C₄H₃Cl₂NS (space group P2₁/c, #14), 6 GPa
functional: rVV10
remark: without LO-TO splitting
highest phonon wavenumber at q = 0 (without LO–TO splitting): 3219 cm⁻¹

rock-salt CrC, -3% isotropic strain within the (001) plane
functional: GGA-PBEsol
remark: without LO-TO splitting
highest phonon wavenumber at q = 0 (without LO–TO splitting): 591 cm⁻¹

K₃AsP₂ (space group C2/c, #15)
functional: MACE-MPA-0+D3(BJ) (machine-learned potential)
remark: without LO-TO splitting
highest phonon wavenumber at q = 0 (without LO–TO splitting): 384 cm⁻¹

PtCo₃ (space group Imm2, #44)
functional: PET-OMat-S (machine-learned potential)
remark: without LO-TO splitting
highest phonon wavenumber at q = 0 (without LO–TO splitting): 270 cm⁻¹

Zr₃In₂Ga (space group P4/mmm, #123)
functional: PET-OMat-S (machine-learned potential)
remark: without LO-TO splitting
highest phonon wavenumber at q = 0 (without LO–TO splitting): 207 cm⁻¹

Sc₂PBi (space group P6₃/mmc, #194)
functional: GGA-PBEsol
remark: without LO-TO splitting
highest phonon wavenumber at q = 0 (without LO–TO splitting): 339 cm⁻¹

Cd₂Sc₃AlO₈ (space group R3̄m, #166)
functional: SevenNet-l3i5 (machine-learned potential)
remark: without LO-TO splitting
highest phonon wavenumber at q = 0 (without LO–TO splitting): 628 cm⁻¹

TiRh₅Ni₂ (space group I4/mmm, #139)
functional: PET-OMat-S (machine-learned potential)
remark: without LO-TO splitting
highest phonon wavenumber at q = 0 (without LO–TO splitting): 247 cm⁻¹